Relaxed structures from a DFT study of these cases:
- the reaction Sn(tfac)* + F* + Htfac(g) → Sn(tfac)2* + HF(g) (tfac = trifluoroacetylacetonate) at a top Sn atom (originally bonded to 5 O and 1 F) on fluorinated rutile SnO2(110), with 9.3 F per nm²
- the reaction Sn(tfac)2* + 2 F* → Sn vacancy + SnF2(tfac)2(g) (tfac = trifluoroacetylacetonate) at a top Sn atom (originally bonded to 5 O and 1 F) on fluorinated rutile SnO2(110), with 9.3 F per nm²
- the reaction Sn* + 4 F* → Sn vacancy + SnF4(g) at a top Sn atom (originally bonded to 5 O and 1 F) on fluorinated rutile SnO2(110), with 9.3 F per nm²
- the reaction Sn* + 4 F* + 2 Htfac(g) → Sn vacancy + SnF2(tfac)2(g) + 2 HF(g) (tfac = trifluoroacetylacetonate) at a top Sn atom (originally bonded to 5 O and 1 F) on fluorinated rutile SnO2(110), with 9.3 F per nm²
- a top Sn atom (originally bonded to 5 O and 1 F) carrying 1 tfac (the surface has 1 F fewer; tfac = trifluoroacetylacetonate) on fluorinated rutile SnO2(110), with 9.3 F per nm²
- a top Sn atom (originally bonded to 5 O and 1 F) carrying 2 tfac (the surface has 2 F fewer; tfac = trifluoroacetylacetonate) on fluorinated rutile SnO2(110), with 9.3 F per nm²

They can include metastable forms and reference structures, such as a clean host or a free molecule. Learned potentials proposed many of the starting structures, and made any amorphous part.

A slab (C10F28H8O88Sn48), relaxed in r2SCAN+rVV10 with the first 78 atoms held:
182
Lattice="11.7086 0 0 4.0184 10.9974 0 0 0 35" pbc="T T F"
F 2.622 1.834 6.001
F 5.241 3.667 6.001
F 7.865 5.499 6.001
F 10.487 7.33 6.001
F 13.108 9.16 6
F 4.019 10.996 6
F 7.162 0.92 6.77
F 9.783 2.751 6.77
F 12.404 4.586 6.769
F 3.317 6.419 6.77
F 5.939 8.251 6.77
F 8.559 10.085 6.769
Sn 11.705 0.003 7.896
Sn 2.618 1.837 7.897
Sn 5.239 3.67 7.898
Sn 7.86 5.502 7.898
Sn 10.481 7.336 7.897
Sn 13.102 9.168 7.897
O 9.626 0.187 8.003
O 4.697 1.655 8.011
O 12.247 2.02 8.004
O 7.318 3.487 8.01
O 3.159 3.853 8.006
O 9.939 5.321 8.011
O 5.781 5.686 8.006
O 12.56 7.154 8.012
O 8.402 7.519 8.005
O 3.473 8.987 8.01
O 11.023 9.352 8.005
O 6.094 10.82 8.011
Sn 5.851 0.004 8.1
Sn 8.472 1.837 8.101
Sn 11.093 3.67 8.098
Sn 13.714 5.503 8.1
Sn 4.627 7.336 8.1
Sn 7.248 9.169 8.099
O 7.161 0.921 9.353
O 9.782 2.755 9.352
O 12.402 4.587 9.352
O 3.316 6.42 9.352
O 5.937 8.254 9.352
O 8.558 10.087 9.352
O 11.704 0.006 9.982
O 2.617 1.838 9.983
O 5.239 3.671 9.983
O 7.86 5.503 9.983
O 10.481 7.336 9.983
O 13.102 9.17 9.983
Sn 1.308 0.92 11.277
Sn 3.929 2.753 11.277
Sn 6.55 4.586 11.278
Sn 9.171 6.419 11.278
Sn 11.792 8.252 11.277
Sn 14.413 10.085 11.277
O 9.217 0.772 11.363
Sn 7.162 0.921 11.416
O 5.106 1.071 11.364
O 11.839 2.604 11.364
Sn 9.783 2.753 11.415
O 7.727 2.903 11.363
O 2.751 4.437 11.364
Sn 12.404 4.586 11.414
O 10.348 4.736 11.364
O 5.373 6.27 11.362
Sn 3.317 6.42 11.415
O 12.969 6.569 11.362
O 7.994 8.103 11.363
Sn 5.938 8.252 11.415
O 3.882 8.402 11.363
O 10.614 9.936 11.362
Sn 8.559 10.085 11.415
O 6.503 10.235 11.362
O 11.706 0.004 12.594
O 2.618 1.837 12.595
O 5.239 3.671 12.595
O 7.86 5.504 12.595
O 10.482 7.336 12.595
O 13.102 9.169 12.594
O 12.404 4.595 13.447
O 5.94 8.236 13.445
O 7.174 0.903 13.465
O 9.757 2.747 13.461
O 3.314 6.43 13.451
O 8.591 10.077 13.461
Sn 0.018 0.008 14.629
Sn 2.617 1.835 14.622
Sn 7.858 5.482 14.63
Sn 10.485 7.346 14.627
Sn 13.104 9.178 14.621
O 6.082 10.84 14.634
O 9.67 0.157 14.715
O 4.676 1.683 14.664
O 12.256 1.99 14.659
O 7.282 3.508 14.682
Sn 5.232 3.657 14.657
Sn 11.086 3.67 14.738
O 3.182 3.829 14.678
O 9.92 5.363 14.692
O 5.802 5.639 14.707
O 12.542 7.195 14.683
O 8.425 7.466 14.711
O 3.453 9.024 14.721
Sn 7.256 9.162 14.744
O 11.057 9.323 14.7
Sn 5.874 0.025 14.822
Sn 8.446 1.816 14.812
Sn 13.714 5.506 14.767
Sn 4.632 7.329 14.764
O 5.948 8.238 16.046
O 9.742 2.821 16.056
O 12.374 4.608 16.051
O 3.307 6.437 16.058
O 8.57 10.054 16.054
O 7.17 0.921 16.157
O 2.591 1.822 16.633
O 5.233 3.6 16.744
O 7.884 5.396 16.7
O 10.505 7.379 16.698
O 13.103 9.189 16.697
O 4.122 10.992 16.704
F 9.442 0.761 17.648
Sn 14.54 9.985 17.838
Sn 9.176 6.427 17.891
O 8.026 8.044 17.944
Sn 1.364 0.952 18.037
O 5.032 1.049 17.966
O 11.8 2.591 17.992
Sn 3.826 2.717 18.002
O 2.746 4.441 17.969
Sn 6.543 4.539 17.978
O 5.403 6.192 18.021
Sn 11.802 8.284 17.977
O 3.923 8.362 18.038
Sn 9.788 2.822 18.095
Sn 12.414 4.59 18.126
O 10.325 4.794 18.078
Sn 3.324 6.387 18.138
O 12.941 6.626 18.063
Sn 5.98 8.186 18.132
Sn 8.517 10.057 18.102
O 6.459 10.196 18.055
O 7.739 2.843 18.162
O 10.661 9.952 18.174
Sn 6.958 0.968 18.528
F 7.856 5.586 19.224
F 13.253 9.159 19.228
F 11.564 0.014 19.264
O 2.589 1.851 19.289
F 5.193 3.679 19.275
F 10.471 7.342 19.27
O 8.56 0.625 19.797
F 12.42 4.624 20.039
F 3.338 6.386 20.043
F 5.983 8.139 20.039
F 8.563 9.807 19.991
O 10.11 2.867 20.094
O 6.101 1.215 20.405
O 7.495 3.653 20.81
F 11.227 9.65 21.017
C 8.627 0.573 21.084
H 3.557 0.7 21.231
C 9.941 2.632 21.33
C 5.447 1.623 21.449
C 9.306 1.477 21.849
C 6.736 3.712 21.78
C 12.059 10.341 21.797
C 4.362 0.743 21.969
H 11.576 3.769 22.013
H 10.045 4.604 22.033
C 5.725 2.8 22.132
H 8.741 10.721 22.09
C 10.517 3.642 22.249
F 7.64 5.879 22.201
F 13.06 9.525 22.162
C 6.978 4.875 22.775
H 3.972 1.124 22.91
H 9.33 1.329 22.919
F 11.397 10.694 22.907
H 5.136 3.01 23.012
H 10.37 3.385 23.294
F 5.849 5.362 23.302
F 7.742 4.422 23.803

A slab (C10F28H8O88Sn48), relaxed in r2SCAN+rVV10 with the first 78 atoms held:
182
Lattice="11.7086 0 0 4.0184 10.9974 0 0 0 35" pbc="T T F"
F 2.622 1.834 6.001
F 5.241 3.667 6.001
F 7.865 5.499 6.001
F 10.487 7.33 6.001
F 13.108 9.16 6
F 4.019 10.996 6
F 7.162 0.92 6.77
F 9.783 2.751 6.77
F 12.404 4.586 6.769
F 3.317 6.419 6.77
F 5.939 8.251 6.77
F 8.559 10.085 6.769
Sn 11.705 0.003 7.896
Sn 2.618 1.837 7.897
Sn 5.239 3.67 7.898
Sn 7.86 5.502 7.898
Sn 10.481 7.336 7.897
Sn 13.102 9.168 7.897
O 9.626 0.187 8.003
O 4.697 1.655 8.011
O 12.247 2.02 8.004
O 7.318 3.487 8.01
O 3.159 3.853 8.006
O 9.939 5.321 8.011
O 5.781 5.686 8.006
O 12.56 7.154 8.012
O 8.402 7.519 8.005
O 3.473 8.987 8.01
O 11.023 9.352 8.005
O 6.094 10.82 8.011
Sn 5.851 0.004 8.1
Sn 8.472 1.837 8.101
Sn 11.093 3.67 8.098
Sn 13.714 5.503 8.1
Sn 4.627 7.336 8.1
Sn 7.248 9.169 8.099
O 7.161 0.921 9.353
O 9.782 2.755 9.352
O 12.402 4.587 9.352
O 3.316 6.42 9.352
O 5.937 8.254 9.352
O 8.558 10.087 9.352
O 11.704 0.006 9.982
O 2.617 1.838 9.983
O 5.239 3.671 9.983
O 7.86 5.503 9.983
O 10.481 7.336 9.983
O 13.102 9.17 9.983
Sn 1.308 0.92 11.277
Sn 3.929 2.753 11.277
Sn 6.55 4.586 11.278
Sn 9.171 6.419 11.278
Sn 11.792 8.252 11.277
Sn 14.413 10.085 11.277
O 9.217 0.772 11.363
Sn 7.162 0.921 11.416
O 5.106 1.071 11.364
O 11.839 2.604 11.364
Sn 9.783 2.753 11.415
O 7.727 2.903 11.363
O 2.751 4.437 11.364
Sn 12.404 4.586 11.414
O 10.348 4.736 11.364
O 5.373 6.27 11.362
Sn 3.317 6.42 11.415
O 12.969 6.569 11.362
O 7.994 8.103 11.363
Sn 5.938 8.252 11.415
O 3.882 8.402 11.363
O 10.614 9.936 11.362
Sn 8.559 10.085 11.415
O 6.503 10.235 11.362
O 11.706 0.004 12.594
O 2.618 1.837 12.595
O 5.239 3.671 12.595
O 7.86 5.504 12.595
O 10.482 7.336 12.595
O 13.102 9.169 12.594
O 7.174 0.907 13.411
O 9.757 2.75 13.466
O 12.394 4.594 13.452
O 3.315 6.432 13.453
O 5.951 8.242 13.455
O 8.586 10.071 13.474
Sn 0.016 0.009 14.63
O 4.663 1.682 14.64
Sn 2.617 1.84 14.633
Sn 7.852 5.49 14.63
Sn 10.488 7.346 14.634
Sn 13.101 9.179 14.623
O 9.681 0.151 14.702
O 12.261 1.993 14.681
O 7.281 3.524 14.685
Sn 5.233 3.644 14.653
O 3.181 3.83 14.685
O 9.915 5.366 14.714
O 5.795 5.636 14.727
O 12.543 7.187 14.698
O 8.425 7.473 14.74
O 3.457 9.022 14.741
O 11.055 9.309 14.673
O 6.08 10.844 14.654
Sn 5.892 0.033 14.791
Sn 8.43 1.803 14.788
Sn 11.076 3.667 14.751
Sn 13.714 5.502 14.766
Sn 4.636 7.331 14.767
Sn 7.265 9.178 14.775
O 7.161 0.918 16.039
O 9.731 2.786 16.065
O 12.386 4.58 16.057
O 3.306 6.433 16.059
O 5.961 8.236 16.056
O 8.592 10.108 16.097
O 0.073 0.04 16.713
O 2.631 1.798 16.665
O 7.878 5.388 16.716
O 10.48 7.432 16.72
O 13.089 9.196 16.699
O 5.208 3.558 16.752
F 9.392 0.742 17.826
Sn 14.529 9.997 17.833
Sn 6.529 4.501 17.944
Sn 9.164 6.432 17.907
O 2.724 4.442 17.99
O 10.318 4.807 17.967
O 5.42 6.198 18.002
O 8.048 8.067 18.022
Sn 11.786 8.32 17.999
O 3.919 8.37 18.04
O 6.474 10.216 18.013
Sn 1.352 0.957 18.06
O 11.734 2.586 18.119
Sn 3.826 2.715 18.054
Sn 9.716 2.83 18.092
Sn 12.392 4.602 18.128
Sn 3.33 6.389 18.132
O 12.932 6.645 18.083
Sn 5.988 8.209 18.138
Sn 8.561 10.117 18.14
O 7.676 2.76 18.3
O 5.126 1.111 18.405
O 10.695 10.015 18.352
F 13.236 9.21 19.226
Sn 6.954 0.961 19.295
O 2.543 1.889 19.318
F 5.121 3.818 19.293
F 7.85 5.473 19.263
F 10.466 7.317 19.297
F 15.621 10.964 19.281
F 12.333 4.639 20.049
F 3.352 6.35 20.045
F 5.949 8.123 20.045
F 8.271 9.923 20.031
O 9.687 3.4 20.092
O 8.85 0.753 20.164
O 6.637 2.421 20.774
O 10.521 10.74 20.957
C 9.831 3.234 21.334
C 9.232 0.853 21.393
C 5.721 2.417 21.682
H 4.447 4.106 21.684
F 12.848 9.497 21.715
C 5.608 0 21.822
H 10.98 4.941 21.753
H 9.249 5.17 21.926
C 9.749 1.977 21.976
H 6.124 4.476 22.057
C 10.065 4.471 22.125
F 9.559 8.637 22.132
C 5.132 1.25 22.173
C 5.331 3.749 22.224
C 13.169 10.622 22.328
C 9.141 9.788 22.642
F 7.811 9.772 22.743
H 4.361 1.325 22.925
F 14.355 10.445 22.935
H 10.04 1.922 23.015
H 10.137 4.277 23.192
H 5.075 3.689 23.28
F 12.26 10.852 23.299
F 9.635 9.884 23.898

A slab (C10F28H8O88Sn48), relaxed in r2SCAN+rVV10 with the first 78 atoms held:
182
Lattice="11.7086 0 0 4.0184 10.9974 0 0 0 35" pbc="T T F"
F 2.622 1.834 6.001
F 5.241 3.667 6.001
F 7.865 5.499 6.001
F 10.487 7.33 6.001
F 13.108 9.16 6
F 4.019 10.996 6
F 7.162 0.92 6.77
F 9.783 2.751 6.77
F 12.404 4.586 6.769
F 3.317 6.419 6.77
F 5.939 8.251 6.77
F 8.559 10.085 6.769
Sn 11.705 0.003 7.896
Sn 2.618 1.837 7.897
Sn 5.239 3.67 7.898
Sn 7.86 5.502 7.898
Sn 10.481 7.336 7.897
Sn 13.102 9.168 7.897
O 9.626 0.187 8.003
O 4.697 1.655 8.011
O 12.247 2.02 8.004
O 7.318 3.487 8.01
O 3.159 3.853 8.006
O 9.939 5.321 8.011
O 5.781 5.686 8.006
O 12.56 7.154 8.012
O 8.402 7.519 8.005
O 3.473 8.987 8.01
O 11.023 9.352 8.005
O 6.094 10.82 8.011
Sn 5.851 0.004 8.1
Sn 8.472 1.837 8.101
Sn 11.093 3.67 8.098
Sn 13.714 5.503 8.1
Sn 4.627 7.336 8.1
Sn 7.248 9.169 8.099
O 7.161 0.921 9.353
O 9.782 2.755 9.352
O 12.402 4.587 9.352
O 3.316 6.42 9.352
O 5.937 8.254 9.352
O 8.558 10.087 9.352
O 11.704 0.006 9.982
O 2.617 1.838 9.983
O 5.239 3.671 9.983
O 7.86 5.503 9.983
O 10.481 7.336 9.983
O 13.102 9.17 9.983
Sn 1.308 0.92 11.277
Sn 3.929 2.753 11.277
Sn 6.55 4.586 11.278
Sn 9.171 6.419 11.278
Sn 11.792 8.252 11.277
Sn 14.413 10.085 11.277
O 9.217 0.772 11.363
Sn 7.162 0.921 11.416
O 5.106 1.071 11.364
O 11.839 2.604 11.364
Sn 9.783 2.753 11.415
O 7.727 2.903 11.363
O 2.751 4.437 11.364
Sn 12.404 4.586 11.414
O 10.348 4.736 11.364
O 5.373 6.27 11.362
Sn 3.317 6.42 11.415
O 12.969 6.569 11.362
O 7.994 8.103 11.363
Sn 5.938 8.252 11.415
O 3.882 8.402 11.363
O 10.614 9.936 11.362
Sn 8.559 10.085 11.415
O 6.503 10.235 11.362
O 11.706 0.004 12.594
O 2.618 1.837 12.595
O 5.239 3.671 12.595
O 7.86 5.504 12.595
O 10.482 7.336 12.595
O 13.102 9.169 12.594
O 7.157 0.914 13.44
O 9.767 2.779 13.437
O 12.401 4.618 13.442
O 3.308 6.441 13.448
O 8.552 10.072 13.449
O 5.944 8.243 13.451
Sn 2.6 1.835 14.642
Sn 5.216 3.66 14.636
O 3.172 3.825 14.646
Sn 7.857 5.502 14.621
Sn 10.483 7.349 14.615
Sn 5.843 0 14.742
Sn 11.702 0.013 14.717
O 9.653 0.181 14.681
O 4.669 1.675 14.667
Sn 8.461 1.848 14.718
O 12.239 1.983 14.656
O 7.278 3.518 14.688
Sn 11.1 3.681 14.728
O 9.918 5.362 14.683
O 5.802 5.637 14.698
O 12.547 7.213 14.741
O 8.424 7.48 14.677
O 3.462 9.034 14.722
Sn 13.125 9.194 14.667
O 11.072 9.331 14.699
O 6.054 10.837 14.704
Sn 13.719 5.511 14.77
Sn 4.633 7.333 14.759
Sn 7.244 9.165 14.782
O 7.17 0.926 16.029
O 9.745 2.799 16.013
O 12.395 4.57 16.034
O 3.343 6.398 16.041
O 8.622 10.035 16.046
O 5.957 8.206 16.055
O 2.553 1.854 16.652
O 5.192 3.612 16.71
O 7.871 5.47 16.687
O 10.443 7.376 16.666
O 13.163 9.298 16.783
O 11.639 0.063 16.882
F 9.181 0.85 17.798
Sn 6.495 4.592 17.891
Sn 9.151 6.45 17.925
O 12.938 6.554 17.884
Sn 11.816 8.236 17.857
O 6.564 10.22 17.894
O 5.091 1.069 17.998
O 11.762 2.619 17.981
Sn 3.846 2.705 18.002
O 7.697 2.932 18.005
Sn 9.769 2.908 18.029
O 2.777 4.434 18.026
O 8.02 8.053 18.05
O 3.887 8.351 17.993
Sn 1.358 0.948 18.137
Sn 7.071 0.968 18.065
Sn 12.441 4.57 18.113
O 10.325 4.842 18.066
O 5.393 6.234 18.054
Sn 3.307 6.401 18.124
Sn 5.943 8.274 18.14
O 10.709 9.947 18.089
Sn 8.57 10.068 18.128
Sn 14.509 10.002 18.237
F 10.493 7.354 19.236
O 2.681 1.818 19.29
F 5.305 3.636 19.276
F 7.862 5.436 19.256
F 13.119 8.723 19.293
F 4.537 10.488 19.322
O 9.888 0 19.918
O 9.468 2.695 20.009
F 12.319 4.724 20.018
F 3.24 6.466 20.033
F 5.997 8.173 20.044
F 8.667 9.98 20.031
O 7.166 0.982 20.102
O 12.051 1.783 20.466
C 8.918 3.312 20.981
H 10.403 4.85 20.964
C 6.974 1.764 21.105
F 4.639 1.486 21.225
C 14.022 10.715 21.201
H 12.118 9.751 21.367
C 7.714 2.838 21.54
C 11.825 1.378 21.597
C 9.606 4.47 21.601
H 13.502 8.688 21.607
C 13.115 9.692 21.804
C 5.751 1.347 21.944
H 8.888 5.247 21.869
C 10.872 0.405 22.016
F 5.878 0.07 22.315
F 1.837 2.873 22.307
H 7.356 3.343 22.425
H 10.069 4.127 22.533
C 0.932 2.019 22.75
H 13.054 9.825 22.882
H 10.832 0.185 23.074
F 5.622 2.086 23.055
F 1.551 1.08 23.488
F 11.804 2.689 23.588

A slab (C10F28H8O88Sn48), relaxed in r2SCAN+rVV10 with the first 78 atoms held:
182
Lattice="11.7086 0 0 4.0184 10.9974 0 0 0 35" pbc="T T F"
F 2.622 1.834 6.001
F 5.241 3.667 6.001
F 7.865 5.499 6.001
F 10.487 7.33 6.001
F 13.108 9.16 6
F 4.019 10.996 6
F 7.162 0.92 6.77
F 9.783 2.751 6.77
F 12.404 4.586 6.769
F 3.317 6.419 6.77
F 5.939 8.251 6.77
F 8.559 10.085 6.769
Sn 11.705 0.003 7.896
Sn 2.618 1.837 7.897
Sn 5.239 3.67 7.898
Sn 7.86 5.502 7.898
Sn 10.481 7.336 7.897
Sn 13.102 9.168 7.897
O 9.626 0.187 8.003
O 4.697 1.655 8.011
O 12.247 2.02 8.004
O 7.318 3.487 8.01
O 3.159 3.853 8.006
O 9.939 5.321 8.011
O 5.781 5.686 8.006
O 12.56 7.154 8.012
O 8.402 7.519 8.005
O 3.473 8.987 8.01
O 11.023 9.352 8.005
O 6.094 10.82 8.011
Sn 5.851 0.004 8.1
Sn 8.472 1.837 8.101
Sn 11.093 3.67 8.098
Sn 13.714 5.503 8.1
Sn 4.627 7.336 8.1
Sn 7.248 9.169 8.099
O 7.161 0.921 9.353
O 9.782 2.755 9.352
O 12.402 4.587 9.352
O 3.316 6.42 9.352
O 5.937 8.254 9.352
O 8.558 10.087 9.352
O 11.704 0.006 9.982
O 2.617 1.838 9.983
O 5.239 3.671 9.983
O 7.86 5.503 9.983
O 10.481 7.336 9.983
O 13.102 9.17 9.983
Sn 1.308 0.92 11.277
Sn 3.929 2.753 11.277
Sn 6.55 4.586 11.278
Sn 9.171 6.419 11.278
Sn 11.792 8.252 11.277
Sn 14.413 10.085 11.277
O 9.217 0.772 11.363
Sn 7.162 0.921 11.416
O 5.106 1.071 11.364
O 11.839 2.604 11.364
Sn 9.783 2.753 11.415
O 7.727 2.903 11.363
O 2.751 4.437 11.364
Sn 12.404 4.586 11.414
O 10.348 4.736 11.364
O 5.373 6.27 11.362
Sn 3.317 6.42 11.415
O 12.969 6.569 11.362
O 7.994 8.103 11.363
Sn 5.938 8.252 11.415
O 3.882 8.402 11.363
O 10.614 9.936 11.362
Sn 8.559 10.085 11.415
O 6.503 10.235 11.362
O 11.706 0.004 12.594
O 2.618 1.837 12.595
O 5.239 3.671 12.595
O 7.86 5.504 12.595
O 10.482 7.336 12.595
O 13.102 9.169 12.594
O 7.173 0.906 13.41
O 9.757 2.751 13.462
O 12.396 4.597 13.451
O 3.315 6.432 13.453
O 5.95 8.244 13.455
O 8.585 10.072 13.475
Sn 0.017 0.008 14.629
O 4.664 1.683 14.642
Sn 2.619 1.839 14.631
Sn 7.851 5.49 14.63
Sn 10.489 7.345 14.635
Sn 13.099 9.182 14.625
O 9.68 0.152 14.699
O 12.262 1.993 14.677
O 7.281 3.523 14.682
Sn 5.232 3.647 14.656
Sn 11.079 3.667 14.743
O 3.18 3.831 14.685
O 9.915 5.366 14.717
O 5.795 5.636 14.725
O 12.544 7.19 14.7
O 8.427 7.472 14.739
O 3.454 9.022 14.744
O 11.054 9.308 14.673
O 6.081 10.843 14.656
Sn 5.89 0.032 14.792
Sn 8.428 1.803 14.785
Sn 13.714 5.504 14.768
Sn 4.636 7.332 14.766
Sn 7.266 9.177 14.778
O 7.164 0.913 16.04
O 9.734 2.787 16.053
O 12.379 4.587 16.056
O 3.31 6.43 16.06
O 5.963 8.229 16.055
O 8.597 10.104 16.102
O 0.069 0.038 16.71
O 2.632 1.801 16.66
O 7.877 5.383 16.715
O 10.483 7.431 16.725
O 13.076 9.211 16.706
O 5.206 3.564 16.756
F 9.408 0.748 17.846
Sn 14.53 9.993 17.836
Sn 9.164 6.427 17.904
Sn 1.354 0.953 18.048
O 2.726 4.448 17.994
Sn 6.529 4.502 17.955
O 10.312 4.797 18.016
O 5.419 6.193 18.024
O 8.043 8.055 18.008
Sn 11.783 8.326 18.011
O 3.927 8.37 18.017
O 6.477 10.214 18.001
O 11.749 2.59 18.082
Sn 3.816 2.721 18.053
Sn 9.73 2.823 18.072
Sn 12.394 4.603 18.126
Sn 3.325 6.396 18.135
O 12.924 6.644 18.07
Sn 5.99 8.208 18.138
Sn 8.564 10.106 18.146
O 7.688 2.762 18.264
O 5.111 1.114 18.395
O 10.69 10.018 18.4
F 13.274 9.155 19.234
Sn 6.924 1.009 19.29
O 2.539 1.88 19.314
F 5.128 3.773 19.302
F 7.874 5.453 19.262
F 10.461 7.319 19.301
F 15.622 10.965 19.279
F 12.344 4.634 20.046
F 3.322 6.401 20.044
F 5.928 8.148 20.047
F 8.247 9.849 20.02
O 9.774 3.139 20.113
O 8.739 0.558 20.161
O 6.87 2.583 20.734
O 10.267 10.984 20.989
C 9.102 0.629 21.397
C 9.9 2.957 21.354
F 6.113 5.063 21.474
C 6.053 2.693 21.714
F 12.382 9.355 21.668
H 9.713 5.006 21.821
C 5.485 0.354 21.94
H 11.334 4.362 21.946
C 9.693 1.706 21.993
C 10.284 4.142 22.163
C 5.284 1.707 22.279
H 7.89 10.076 22.312
C 12.922 10.388 22.296
C 6.1 4.081 22.367
H 9.456 9.359 22.658
C 8.875 10.274 22.746
F 14.102 10.004 22.805
H 9.953 1.629 23.039
H 4.629 1.953 23.1
F 7.249 4.166 23.082
H 10.137 3.981 23.227
F 5.084 4.28 23.209
F 12.123 10.703 23.343
H 8.754 10.57 23.786
